We ran SevenNet-0 (machine-learned potential) on ordered YSb0.2As0.8 (Immm) (constrained to the Sc5SbAs4 lattice) (remark: without LO-TO splitting) and found that its highest-frequency Γ mode without LO–TO splitting is 271 cm⁻¹.